## underdense amorphous InGaZnO4 of density 5.53 g/cm³, O atom (neighbours Ga at 1.82 Å (which has 3 O), Ga at 1.88 Å (3 O), Zn at 2.01 Å (4 O); 2.4 Å from the defect) at an O vacancy holding one H (charge 0; as H on metal; the missing O was bonded to 1 In and 2 Ga; nearest metals Ga at 1.6 Å, In at 2.1 Å, Ga at 2.4 Å, In at 3.5 Å and Zn at 3.5 Å)
r²SCAN results
remark: a learned potential made the glass; this form is never the stable one in HSE06
site-projected s spin magnetisation (PAW sphere): 0.005 electrons
p-electron spin moment of the atom within its PAW sphere: 0.056 electrons